First-principles data

1. bare C54-TiSi2(001), surface Ti atom (bonded to 8 Si, and to N of the adsorbate; level with the adsorbate-free surface's top heavy atom) beside intact adsorbed pyridine, coverage 0.64 per nm²: r2SCAN+rVV10 (remark: the thin slab distorts; the surface is metastable, as it has a lower form) shortest bond length Ti-Si 2.57 Å, longest bond length Ti-Si 2.92 Å, bond length Ti-N (to the adsorbate) 2.29 Å